First-principles data

compound, symmetry, case, theory, remark, result
monoclinic hafnia, -, "Mg-on-Hf substitution, charge -1, spin 1/2, about C1 symmetry, nucleus: O with 3 Hf at 2.03 to 2.16 Å, 2.82 Å from the atom with the most spin", r2SCAN on HSE06 geometries, this charge is never the stable one; in a test radical the isotropic part was over 25% off the all-electron value, isotropic ¹⁷O hyperfine coupling a -8.83 MHz; axial ¹⁷O hyperfine coupling b (A∥ = a + 2b) -8.48 MHz
α-aluminum oxide, #167, "Fe-on-Al substitution, charge +2, spin 3/2, about C3 symmetry, nucleus: O with 4 Al at 1.84 to 2.00 Å, 3.48 Å from the atom with the most spin, mean of 3 alike", PBEsol on HSE06 geometries, -, isotropic ¹⁷O hyperfine coupling a -0.85 MHz; axial ¹⁷O hyperfine coupling b (A∥ = a + 2b) -1.20 MHz; quadrupole coupling eQVzz/h of ¹⁷O 1.94 MHz; net spin on the atom (in its Voronoi cell) 0.018 electrons
quartz (silica), #154, "B–Cu defect pair (B_Si–Cu_i), charge +1, spin 1/2, about C1 symmetry, nucleus: O with 2 Si at 1.65 to 1.66 Å, 2.44 Å from the atom with the most spin", r2SCAN on HSE06 geometries, in a test radical the isotropic part was over 25% off the all-electron value, isotropic ¹⁷O hyperfine coupling a -25.9 MHz; axial ¹⁷O hyperfine coupling b (A∥ = a + 2b) -8.00 MHz
monoclinic zirconium dioxide, #14, "Cu-on-Zr substitution, charge 0, spin 1/2, about C1 symmetry, nucleus: O with 3 Zr at 2.07 to 2.18 Å, 2.67 Å from the atom with the most spin", DD-PBE0 on HSE06 geometries, -, isotropic ¹⁷O hyperfine coupling a -5.39 MHz; axial ¹⁷O hyperfine coupling b (A∥ = a + 2b) -5.34 MHz; quadrupole coupling eQVzz/h of ¹⁷O 1.03 MHz; net spin on the atom (in its Voronoi cell) 0.029 electrons
monoclinic gallium(III) oxide, -, "P-on-O substitution, charge +2, spin 1/2, on the O site with 3 Ga at a mean 1.91 Å, about C1 symmetry, nucleus: O with 4 Ga at 1.89 to 2.14 Å, 3.03 Å from the atom with the most spin", PBEsol on HSE06 geometries, this charge is never the stable one, isotropic ¹⁷O hyperfine coupling a -16.9 MHz; axial ¹⁷O hyperfine coupling b (A∥ = a + 2b) -6.98 MHz; quadrupole coupling eQVzz/h of ¹⁷O -2.54 MHz; net spin on the atom (in its Voronoi cell) 0.047 electrons
ZnO (zinc oxide), -, "Cu–vacancy defect pair (Cu_Zn–V_Zn), charge -1, spin 1, about Cs symmetry, nucleus: O with 1 Cu at 1.93 Å and 3 Zn at 1.96 to 2.00 Å, 1.93 Å from the atom with the most spin", DD-PBE0 on HSE06 geometries, -, isotropic ¹⁷O hyperfine coupling a -6.40 MHz; axial ¹⁷O hyperfine coupling b (A∥ = a + 2b) 3.93 MHz; quadrupole coupling eQVzz/h of ¹⁷O 0.79 MHz; net spin on the atom (in its Voronoi cell) 0.086 electrons
InGaZnO4 (IGZO), #10, "Al–Zn defect pair (Al_Ga–Zn_Ga), Ga and Zn ordered in rows, charge 0, spin 1/2, about Cs symmetry, nucleus: O with 1 Al at 1.88 Å and 3 In at 2.23 to 2.27 Å, 2.6 Å from the atom with the most spin", DD-PBE0 on HSE06 geometries, -, isotropic ¹⁷O hyperfine coupling a -6.34 MHz; axial ¹⁷O hyperfine coupling b (A∥ = a + 2b) -9.32 MHz; quadrupole coupling eQVzz/h of ¹⁷O -1.23 MHz; net spin on the atom (in its Voronoi cell) 0.052 electrons
ordered Hf0.5Zr0.5O2, #7, "Si-on-Hf substitution, polar orthorhombic phase, Hf and Zr in alternate (001) planes, charge +1, spin 1/2, about C1 symmetry, nucleus: O with 1 Si at 1.62 Å, 1 Zr at 2.33 Å and 1 Hf at 2.35 Å, 2.95 Å from the atom with the most spin", DD-PBE0 on HSE06 geometries, -, isotropic ¹⁷O hyperfine coupling a -3.03 MHz; axial ¹⁷O hyperfine coupling b (A∥ = a + 2b) -2.52 MHz; quadrupole coupling eQVzz/h of ¹⁷O -4.03 MHz; net spin on the atom (in its Voronoi cell) 0.013 electrons
rutile tin dioxide, -, "N–vacancy defect pair (N_O–V_O), charge +2, spin 1/2, about C2v symmetry, nucleus: O with 3 Sn at 1.96 to 2.06 Å, 3.32 Å from the atom with the most spin, mean of 2 alike", HSE06, -, isotropic ¹⁷O hyperfine coupling a 0.82 MHz; axial ¹⁷O hyperfine coupling b (A∥ = a + 2b) 0.10 MHz; quadrupole coupling eQVzz/h of ¹⁷O 6.43 MHz; field-gradient asymmetry η 0.13; net spin on the atom (in its Voronoi cell) -0.002 electrons; net p spin on the atom (in its PAW sphere) -0.001 electrons